According to PBEsol, tetragonal In$_{2}$TeSe (P4/mmm) (6 GPa) has a volume of 22.7 Å³ per atom.
At the revPBE+D3(BJ) level, trigonal Li$_{2}$ClBr (P3m1) (+2% (0001) biaxial strain, out-of-plane dimension fixed) shows an energy relative to the unstrained cell of 2.793 meV/atom and a mean in-plane stress, positive in tension of 1.057 GPa.